## gaseous GaH(NEtMe)⁻, singlet, anion of: (ethylmethylamido)hydridogallium
ωB97X-D3(BJ) results
center–ligand internuclear distance R(Ga–H): 1.718 Å
Ga-N internuclear distance: 1.946 Å
H–Ga–N angle: 94 deg